{"formula": "O vacancy with added H near the interface of amorphous HfO₂ on monolayer MoS₂", "case": "1.1 Å into the amorphous HfO2 from interface 1", "xc": "TASK", "remark": "one site in one model; one charge is only metastable; the passivant doesn't stay bonded at the defect; includes a wider rearrangement of the stack; a broken-symmetry spin state; the same calculation in HSE06 missed its lab check", "trap energy above the valence band of 1L MoS₂, +1/0 transition [eV]": 2.89}
{"formula": "V_O near the a-Al₂O₃/1L-MoS₂ interface", "case": "6.2 Å into the amorphous Al2O3 from interface 1, at a site bonded to 3 Al", "xc": "HSE06+D3(BJ)", "remark": "one site in one model; one charge is only metastable; a nearby site is lower; a lower state of another sort isn't counted; includes a wider rearrangement of the stack; not converged with the cell's size; a lower structure may be missing; this method missed its lab check", "trap energy above the valence band of 1L MoS₂, +2/+1 transition [eV]": 3.35, "E_CBM(monolayer MoS₂) − ε(+2/+1) [eV]": -1.23, "E(+2/+1) − E_V, with E_V of amorphous Al₂O₃ [eV]": 4.17, "depth of the (+2/+1) defect level below the conduction band edge of amorphous Al₂O₃ [eV]": 1.27, "trap energy above the valence band of 1L MoS₂, +2/0 transition [eV]": 2.93, "E_CBM(monolayer MoS₂) − ε(+2/0) [eV]": -0.81}
{"formula": "V_O near the a-SiO₂/1L-MoS₂ interface", "case": "4.1 Å into the amorphous SiO2 from interface 1, at a site bonded to 2 Si", "xc": "TASK", "remark": "one site in one model; one charge is only metastable; the same calculation in HSE06 missed its lab check", "trap energy above the valence band of 1L MoS₂, +1/0 transition [eV]": -2.13}